Computed values

At the r²SCAN+rVV10 level, interstitial Ag in wurtzite CdSe (space group P63mc) shows a Bader charge of the Ag atom in charge state +1 of 0.34 e.